Simulation summary

At the hybrid DFT (HSE06) level, a near-interfacial V_O center in the SiO2 (amorphous)/β-Ga2O3(-201) stack (3.8 Å from interface 2 on the β-Ga2O3 side, 3-fold Ga-coordinated site) (remark: one site in one model; a metastable level; this method missed its lab check; includes rebonding) shows a vertical level above valence band of β-Ga2O3 (charge +1 to +2) of 0.87 eV, a relaxation energy after the vertical transition (charge +1 to +2) of 2.19 eV and a mass-weighted displacement ΔQ between the charge states (+2/+1) of 9.3 amu^½ Å. At the hybrid DFT (HSE06) level, a near-interfacial V_O center in the Al2O3 (amorphous)/β-Ga2O3(-201) stack (site in the amorphous Al2O3 film, 3.7 Å off interface 1, CN = 3 (Al)) (remark: one site in one model; one charge is only metastable; a lower structure may be missing; this method missed its lab check; includes rebonding) shows a vertical level above valence band of β-Ga2O3 (charge +1 to +2) of 1.81 eV, a relaxation energy after the vertical transition (charge +1 to +2) of 2.51 eV and a mass-weighted displacement ΔQ between the charge states (+2/+1) of 10.6 amu^½ Å.